We ran r²SCAN on V_{S}^{0} (site 3 of 6) in rhombohedral Zn7S6Te [R3m] (42-atom simulation cell) and found that its mean outward shift of the defect site's first shell of neighbours is -0.224 Å and its largest shift of a host atom is 0.567 Å.